DFT results

We ran DFT-r2SCAN on AuCuAg<sub>2</sub> [P4/mmm, #123] (remark: doubtful: the cell and its end members may not have kept one structure) and found that its alloy formation enthalpy from the Pm-3m parent compounds AuCu<sub>3</sub> and AuAg<sub>3</sub> is 64.97 meV per atom.

When AuCu<sub>2</sub>Ag [P4/mmm, #123] is calculated with EAM (force field) (remark: doubtful: the cell and its end members may not have kept one structure), the alloy formation enthalpy from the Pm-3m parent compounds AuCu<sub>3</sub> and AuAg<sub>3</sub> is 21.78 meV per atom.